First-principles data

| Crystal | Symmetry | Functional | Lattice constant a [angstrom] |
|---|---|---|---|
| ZnRhZrMg | F-43m, cubic | r²SCAN | 6.457 |